hybrid DFT (HSE06) predicts that a neutral vacant Ca site (Va_Ca) in orthorhombic CaCuO₂ (space group Cmcm) (32-atom cell, μi = μi(pure element)) (remark: doubtful: it includes the strain energy of another functional's geometry) has a ΔEf of 5.86 eV.

r²SCAN+rVV10 predicts that a neutral vacant Ni site (Va_Ni) in tetragonal NiPd₂ (space group I4/mmm) (27-atom simulation cell, Pd-rich chemical potentials) has a ΔEf of 1.21 eV.

PET-MAD-S 1.6 (machine-learned potential) predicts that a neutral Ti vacancy in TiTaNb2N4 (space group P4mm) (32-atom cell, from the pure elements) has a ΔEf of 2.04 eV.

hybrid DFT (HSE06) gives a neutral Sn-on-Ag antisite (Sn_Ag) in cubic AgBiSn (space group F4̄3m) (24-atom cell, μi = μi(pure element)) (remark: doubtful: it includes the strain energy of another functional's geometry) a ΔEf of 0.39 eV.

DFT-LDA gives a neutral Mo vacancy (site 3 of 3) in Mo3SnS6Se2 (space group P3m1) (36-atom cell, from the pure elements) (remark: doubtful: it includes the strain energy of another functional's geometry) a ΔEf of 5.67 eV.

DFT (PBEsol) gives a neutral vacant Cu site (Va_Cu) in rhombohedral BaCuSr₂ (space group R3m) (28-atom cell, μi = μi(pure element)) a ΔEf of -0.45 eV.

hybrid DFT (HSE06) gives a neutral interstitial H atom (Hᵢ) in tetragonal Au₅Pt₄ (space group I4/mmm) (27-atom simulation cell, Pt-rich chemical potentials) (remark: doubtful: it includes the strain energy of another functional's geometry) a ΔEf of 0.08 eV.

r²SCAN-L predicts that a neutral interstitial He atom (Heᵢ) in trigonal AgF₆HfK (space group P312) (27-atom cell, μi = μi(pure element)) (remark: doubtful: it includes the strain energy of another functional's geometry) has a ΔEf of 0.03 eV.

DFT-LDA predicts that a neutral vacant Al site (Va_Al) (2-fold site) in tetragonal Al₃Co (space group P4₂/mnm) (32-atom simulation cell, Al-rich chemical potentials) (remark: doubtful: it includes the strain energy of another functional's geometry) has a ΔEf of 1.51 eV.

DFT-LDA predicts that a neutral vacant Ga site (Va_Ga) (site 2 of 5) in orthorhombic AlGa₅P₅Sb (space group Pmm2) (24-atom cell, μi = μi(pure element)) (remark: doubtful: it includes the strain energy of another functional's geometry) has a ΔEf of 4.26 eV.

r²SCAN+SOC gives a neutral Pd vacancy in MgLaPd2 (space group R-3m) (64-atom cell, from the pure elements) (remark: doubtful: it includes the strain energy of another functional's geometry) a ΔEf of 1.47 eV.

r²SCAN+SOC predicts that a neutral vacant Pd site (Va_Pd) in rhombohedral Ca₂Pd₃Si (space group R3̄m) (24-atom cell, μi = μi(pure element)) (remark: doubtful: it includes the strain energy of another functional's geometry) has a ΔEf of 1.98 eV.